Computed values

When the sulfur–vacancy complex (S_As–V_Ga) in ZB gallium arsenide (net spin moment: 1 μB for charge -1, 0 μB for charge -2) is calculated with r2SCAN meta-GGA (remark: this method missed its lab check), the (-/2-) thermodynamic transition level above the valence band edge is 0.36 eV and the (-/2-) thermodynamic transition level below the conduction band edge is 0.60 eV.
When a slab model of the orthorhombic Pca21 HfO2 (001) surface (free-standing, 6 cation layers) (polar axis c, 1×2 cell, with 2 × (OH⁻ added on the positive face and H⁺ added on the negative face), doped with 1 N for O and 1 F for O per 52 Å² cell, dopants in the outermost cation layer at the polarization's positive face) is calculated with r²SCAN+rVV10 (remark: not checked against measurements; includes a lasting rearrangement of the host; sensitive to the arrangement of H; the k-mesh can miss a band edge), the depth of the conduction band minimum below the vacuum level of the positive polar face is 2.16 eV and the χ (P⁻ surface) is 1.64 eV.
When antipolar orthorhombic (Pbca) ZrO2 doped with 12.5 cat.% Ti (Zr28Ti4O64 SQS supercell, one configuration, matched to the polar phase's (001) plane at 0% biaxial strain, own lowest-energy orientation) is calculated with HSE06 on r²SCAN+rVV10 geometries (remark: not checked against measurements), the shift of the highest occupied level from its position in the polar Pca2_1 film, using anion alignment is -0.10 eV and the CBO with respect to the polar Pca21 film, aligned at the anions is -0.13 eV.
When the band of the Hf-N stretch of N bonded to two C and Hf (mixed with the rock of CH3 bonded to C; 3 modes per cell) at the reacting site after the step Si-H* + Hf(NEtMe)4 → Si-Hf(NEtMe)3* + HNEtMe on Si(100)-(2×1), with one H on each dimer atom (1.2 nm² cell) is calculated with r²SCAN+rVV10 (remark: not checked against measurements; the product may have lower forms), the infrared intensity per cell for polarization perpendicular to the surface is 2.8 km/mol.
When the etch step (*O)Si(CH3)3 + HF(g) + NH3(g) → *OH + NH3(g) + SiF(CH3)3(g) (HF breaking the last Si-O back bond, with NH3 as the proton's relay) on α-cristobalite SiO2(101) surface with 2.4 trimethylsiloxy groups/nm² and 2.4 OH/nm² (surface unit cell of 1.63 nm²) is calculated with ωB97M-V//r²SCAN+rVV10 with a CCSD(T) cluster correction (remark: r2SCAN+rVV10 missed its lab check on barriers), the activation barrier relative to the adsorbed state is 1.06 eV, the TS energy relative to separated reactants is -0.22 eV, the reverse barrier height referenced to the adsorbed products is 1.06 eV and the overall activation barrier including product desorption (maximum energy increase from any state to a subsequent one) is 1.06 eV.
When an ordered monolayer of the aminosilane C14H16F17NSi (O-H* + R-SiMe2(NMe2) → O-SiMe2R* + HNMe2, R = 1H,1H,2H,2H-perfluorodecyl) on α-Al2O3(1-102) (hydroxylated, terminal OH 4.1/nm², bridging OH 4.1/nm²) (molecular coverage 2.74 nm⁻², 2 per periodic cell) is calculated with rev-vdW-DF2, the number of gauche defects in the tails is 0 per cell, the average number of bonds to the surface is 1 per molecule and the average length of the bonds between the molecule's silicon and surface oxygen is 1.65 angstrom.
We ran RPBE on r²SCAN+rVV10 geometries on a zero-bias junction of FE ZrO2(001) (Pca2_1) with Ti-terminated TiN(111) on both sides (8 cation planes thick, rock-salt TiN strained to fit the film, abrupt single-domain model, polarization counted from cubic fluorite, with 1/2 O removed for each outermost cation at its top interface, polarized toward the top interface) (remark: not checked against measurements; a band edge is near the Fermi level in r2SCAN+rVV10, so carriers may spill into the film; electrons in the film probably pin an interface's barrier; a band edge is near the Fermi level in r2SCAN+rVV10, so carriers may spill into the film in the reference capacitor; electrons in the film probably pin an interface's barrier in the reference capacitor) and found that its change in electron barrier height at the top interface relative to the stoichiometric interface is -0.03 eV.
When Ba on Nb's site in B-Nb2O5 in C2/c is calculated with r²SCAN with HSE06 band edges, the maximum stable charge state is 3 e and the lower end of the stable charge-state range is -3 e.
When a Ga atom (bonded to 5 O; 3.94 Å from the defect) at an O vacancy holding one H (charge -1; as H on metal; the missing O was bonded to 2 In and 2 Zn; nearest metals Zn at 1.9 Å, In at 2.2 Å, In at 2.3 Å, Zn at 2.3 Å and Zn at 3.0 Å) in In-Ga-Zn oxide (amorphous, 3:1:1 metal atomic ratio) is calculated with r2SCAN meta-GGA (remark: not checked against measurements; a learned potential made the glass; it may ionize in a larger cell; metals trap two of the electrons, and in HSE06 such forms are almost never as stable as charge +1; without the cell's charged background, about 0.2 eV higher per unit of positive charge; with the core hole its sign may differ), the initial-state Ga 1s binding energy relative to the average for gallium in the defect-free film is -0.12 eV and the change in the atom's initial-state Ga 1s binding energy on introducing the defect is 0.13 eV.
When the etch step *TiBr3 + HBr(g) → *TiBr3-Br + H (on 1 O), where Br is shared with Ti (HBr splitting its H-Br bond; once the site has reacted with 3 HBr) on bare anatase TiO2(001) (1.28 nm² cell) is calculated with r²SCAN+rVV10 (remark: not checked against measurements; the surface is metastable, as it has a lower form), the adsorption energy of the unreacted molecule (negative = exothermic) is -0.61 eV.
We ran TASK on aluminum vacancy near the Al2O3/Al0.25Ga0.75N(0001) interface (d = 3.4 Å from interface 1 into Al0.25Ga0.75N, (0001) Ga-face of Al0.25Ga0.75N abutting Al2O3, NN: 4 N) (remark: one site in one model; a broken-symmetry spin state; the same calculation in HSE06 missed its lab check) and found that its thermodynamic charge-state transition energy (+1/0) from the valence band top of Al0.25Ga0.75N is 0.16 eV.
When an O atom (bonded to 1 Ga and 2 Zn; 2.98 Å from the defect) at an O vacancy (charge +2; the missing O was bonded to 2 Ga and 1 Zn; nearest metals Ga at 2.3 Å, Zn at 2.3 Å, Ga at 2.4 Å, Ga at 3.1 Å and Ga at 3.4 Å) in amorphous Ga-Zn-O with Ga:Zn = 2:1 is calculated with HSE06 on r²SCAN geometries (remark: such values missed their lab check; a learned potential made the glass; the sign means little, as η is near 1), the ¹⁷O quadrupole coupling C_Q (eQV_zz/h) is -3.90 MHz.
We ran rev-vdW-DF2 on H2O2/Ir(111) with 1.9 EtCp nm⁻² preadsorbed (1.61 nm² surface supercell) and found that its longest intra-adsorbate O-H bond length is 1.01 angstrom and its intra-adsorbate O–O bond length is 1.48 angstrom.
When a single Zn adatom on bare NiSi(010), in the setting Pnma, whose b is the shortest axis is calculated with r²SCAN+rVV10 (remark: probably depends on the cell's size; the thin slab distorts; the surface is metastable, as it has a lower form), the d(ad–Si), shortest, most stable site is 2.38 angstrom, the zad − z_top(clean) at the lowest-energy site is 0.96 angstrom, the Bader charge at the preferred adsorption site is 0.25 e and the magnitude of the adatom's Hirshfeld magnetic moment (spin only) at the lowest-energy site is 0.00 Bohr magnetons.
When an O atom (bonded to 2 In and 2 Zn at 2.00 to 2.20 Å) in In-Ga-Zn oxide (amorphous, 5:1:3 metal atomic ratio) (melt-quench model no. 6, without defects) is calculated with r²SCAN with semicore states (remark: such values missed their lab check; a learned potential made the glass), the ¹⁷O quadrupole coupling C_Q (eQV_zz/h) is 2.13 MHz.
We ran r2SCAN meta-GGA on RhAl in Pm-3m (in shear on (110) along [001], other stresses relaxed) (remark: past the first instability in r2SCAN) and found that its true (Cauchy) shear stress when sheared by 21% is 17.1 GPa, its true (Cauchy) shear stress when sheared by 24.5% is 17.7 GPa, its true (Cauchy) shear stress when sheared by 28% is 17.9 GPa, its true (Cauchy) shear stress when sheared by 31.5% is 17.5 GPa and its true (Cauchy) shear stress when sheared by 35% is 16.7 GPa.
We ran rev-vdW-DF2 on a 3-atom Mn cluster on a free monolayer of MoS2, with one top S in 16 missing (lowest form found, unreacted with the surface) (remark: the same calculation in r2SCAN+rVV10 missed its lab check; rests on an intact structure that is metastable against reacting with the surface; the flat form isn't level) and found that its average binding energy per atom of the supported cluster, free-atom reference (positive = bound) is 2.50 eV.
We ran rev-vdW-DF2 on the band of the O-H stretch of OH bonded to Ga (one mode per cell) at the reacting site after the step O-Si(SiCl3)Cl2* + H2O → O-Si(SiCl3)Cl(OH)* + HCl (earlier: Si2Cl6 binds at O-H and loses Cl as HCl; SiCl3 = trichlorosilyl) on amorphous InGaZnO4 with 6.9 OH per nm² (1.2 nm² cell) (remark: such values missed their lab check in r2SCAN+rVV10; one small patch, and a learned potential made the glass; the product may have lower forms) and found that its harmonic vibrational wavenumber ν̃ is 3650 cm^-1.
We ran PW6B95-D3(BJ)//ωB97X-D3(BJ) on the gas-phase protolysis Rh(NH2)2F4 + NH3 → Rh(NH2)3F3 + HF (remark: the same calculation in ωB97M-V missed its lab check on activation energies; spin-contaminated; part of the path wasn't followed, so the barrier may be higher) and found that its activation enthalpy at 298 K relative to the separated reactants on the doublet surface is 98.4 kJ/mol.
When a Cl atom (bonded to W, and to Ti of the surface; Cl-W 2.41 Å, Cl-surface Ti 2.43 Å; one of 2 alike) of intact adsorbed WOCl4 on pristine TiN(100) (areal coverage of 0.86 per square nanometer) is calculated with r²SCAN+rVV10, the vertical position with respect to the top non-H surface atom prior to adsorption is 2.4 angstrom.
We ran RPBE//r²SCAN+rVV10 on the etch step CCl4(g) → CCl3 (near the surface, with no covalent bond to it) + Cl (on 1 In) (CCl4 breaking its C-Cl bond) on bare InP(110) (1.47 nm² cell) (remark: not checked against measurements) and found that its activation barrier relative to the adsorbed state is 0.59 eV, its TS energy relative to separated reactants is 0.92 eV, its activation energy of the reverse reaction is 0.12 eV and its overall activation barrier (maximum energy increase from any state to a subsequent one) is 0.92 eV.
We ran TASK on r²SCAN geometries on La-substituted InGaZnO4 (R3m, 11.1% of the In sublattice, 1.4×10²¹ cm⁻³) (periodically doped crystal, Ga and Zn segregated by layer, neutral dopants, cell held at the pristine r2SCAN size and shape, no spin-orbit interaction) (remark: not checked against measurements) and found that its number of mobile carriers per dopant in the bands of the host is 0.00.
When the hydrogen–hydrogen complex (H_i–H_i) in beta-silicon nitride (net spin moment: 0 μB for charge +2, 1 μB for charge +1) is calculated with HSE06 hybrid DFT (remark: one charge is never the lowest (negative U); the pair isn't bound at some charges; one vibration describes it poorly; from an extrapolated curve; such barriers missed their lab check, and real ones can be far lower), the classical electron-capture energy barrier from the crossing of the configuration-coordinate curves, initial charge +2 is 0.01 eV.
When Zn on Al's site next to a vacancy of N in wurtzite AlN in P63mc (net spin 1 μB at charge -1 and 0 μB at charge -2) is calculated with DD-r²SCAN (remark: a lower electronic state was found; such barriers missed their lab check, and real ones can be far lower), the classical electron-capture energy barrier from the crossing of the configuration-coordinate curves, initial charge -1 is 0.02 eV and the nonradiative electron capture barrier in the Marcus approximation, charge state -1 before capture is 0.02 eV.
We ran HSE06 ΔSCF on r²SCAN+rVV10 geometries on a surface Zr atom (bonded to 6 O, and to Cl of the adsorbate; 1.6 Å below the adsorbate-free surface's top heavy atom; one of 2 alike) beside intact adsorbed BCl3 on ZrO2(-111) (monoclinic, hydroxylated, bridging OH at 4.5 nm⁻²) (areal coverage of 0.75 per square nanometer) (remark: its lab check passed, but had no case like this; its calibration, in a metal, may not carry over; a bond of the surface opens; less sure for a transition metal in a compound) and found that its EB(Zr 3d5/2) (adsorbate-free surface E_vac = 0, calibrated to one experimental line) is 186.33 eV.
We ran r²SCAN+rVV10 on r²SCAN geometries on Co_i in amorphous In2O3 (charge state q = -1, electron chemical potential at midgap, average over the cells' most stable sites) (remark: not checked against measurements; a learned potential made the glass; charge or spin leaves the guest in some cells) and found that its solution energy referenced to bulk Co is 0.55 eV and its formation energy with μ_Co set to the energy of an isolated Co atom is -4.34 eV.
When the reaction SiH3CH3* → CH3* + SiH3* on Si-terminated MnP-type RhSi(011) (axes b < a < c) precovered with 8.8 CH3 per nm² (1.58 nm² cell) is calculated with optB88-vdW//rev-vdW-DF2 (remark: the same calculation in rev-vdW-DF2 missed its lab check on clean surfaces' barriers; the layer has a lower arrangement that the search missed; counts from the reactant's rearranged layer; the top may be too high, as its layer is in a higher form than the reactant's; the search may have missed a lower arrangement of the layer; only an estimate, as no saddle converged), the saddle-point energy with respect to the gaseous reactant is 3.15 eV.
We ran r²SCAN+rVV10 on the reaction Si3H8(g) → Si3H7* + H* (dissociative adsorption) at the two atoms of one dimer (bare Ge and bare Ge) on hydrogen-passivated (2×1) reconstruction of the germanium (001) surface, outside the reaction site (surface cell area 2.56 nm²) and found that its r(Si-Ge), bond formed, in the product geometry is 2.38 angstrom and its r(H-Ge), bond formed, in the product geometry is 1.54 angstrom.
We ran rev-vdW-DF2 on HI(ads) → H(ads) + I(ads) over Ru(0001) at 6.9 nm⁻² CH3 precoverage (1.02 nm² surface supercell) (remark: this method missed its lab check on clean surfaces' barriers; the saddle has no imaginary mode on a rigid slab; the clean surface's value is doubtful; the saddle is mainly another motion than the bond's breaking; it binds differently on the clean surface) and found that its ΔΔE_TS (covered − clean, each vs. gas phase) is 0.80 eV.
When a Zn atom (bonded to 4 O; to 5 O without the defect; 2.29 Å from the defect) at an O vacancy holding one H (charge +1; as H on metal; the missing O was bonded to 5 Zn; nearest metals Zn at 1.9 Å, Zn at 2.3 Å, Zn at 2.3 Å, Zn at 2.4 Å and Zn at 2.7 Å) in amorphous Ga-Zn-O with Ga:Zn = 1:5 is calculated with r2SCAN meta-GGA (remark: such values missed their lab check; a learned potential made the glass), the QCC C_Q for Zn-67 is -21.2 MHz and the asymmetry ηQ of the quadrupole coupling tensor is 0.56.
We ran DD-PBE0 on oxygen interstitial defect in amorphous In-Ga-Zn oxide of metal composition In:Ga:Zn = 1:1:2 (remark: a learned potential made the glass; not checked against measurements; it may sooner change its charge at most sites; a lower hop is often missed) and found that its standard deviation over sites of the lowest single-hop barrier (charge 0, the O-O bond passes to another pair of O) is 0.21 eV.
When silicon at the sulfur position (Si_S) in ordered ZnSe0.25S0.75 in No. 215 (chemically ordered alloy, elemental reservoirs (Δμi = 0 for all species)) is calculated with HSE06 hybrid DFT (remark: not checked against measurements), the E_f(q = -2, EF = E_VBM) is 8.96 eV.